{"compound": "HfNb3Cr8", "space_group": "P3m1", "method": "DFT-r2SCAN", "shortest Cr–Cr distance [Å]": 2.41, "nearest-neighbour bond length d(Nb–Cr) [Å]": 2.84, "nearest-neighbour bond length d(Hf–Cr) [Å]": 2.88}
{"compound": "wolframite-type InVO4", "space_group": "P2/c", "method": "DFT-r2SCAN", "nearest-neighbour bond length d(V–O) [Å]": 1.73, "nearest-neighbour bond length d(In–O) [Å]": 2.08}